{"formula": "amorphous In-Ga mixed oxide with a molar In-to-Ga ratio of 1:2", "case": "Ga atom (with a share of the trapped electrons; neighbours O at 1.85, 1.92 and 1.92 Å; nearest metal In at 2.57 Å; 5.11 Å from the defect) at an O vacancy holding one H (charge -1; as H on metal; the missing O was bonded to 1 In and 3 Ga; nearest metals Ga at 1.4 Å, Ga at 2.0 Å, Ga at 2.3 Å, In at 3.1 Å and Ga at 3.3 Å)", "xc": "HSE06 ΔSCF on r2SCAN geometries", "remark": "not checked against measurements; a learned potential made the glass; metals trap two of the electrons, and in HSE06 such forms are almost never as stable as charge +1; without the cell's charged background, about 0.2 eV higher per unit of positive charge", "Ga 2p core-level binding energy shift relative to the Ga average in the defect-free film [eV]": -0.67}